Computed values

compound, case, functional, remark, initial-state O 1s core-level binding energy shift relative to the O average in the defect-free film [eV], initial-state O 1s core-level binding energy shift relative to the same atom in the defect-free structure [eV]
low-density a-InGaZnO₄ (ρ = 5.53 g/cm³), "O atom (bonded to 2 In and 1 Ga; 3.35 Å from the defect) at an O vacancy holding one H (charge +1; as H on metal; the missing O was bonded to 1 In and 2 Ga; nearest metals Ga at 1.7 Å, In at 2.2 Å, Ga at 2.5 Å, Zn at 3.0 Å and Ga at 3.5 Å)", r2SCAN, "not checked against measurements; a learned potential made the glass; without the cell's charged background, about 0.2 eV higher per unit of positive charge; with the core hole its sign may differ", 0.07, 0.02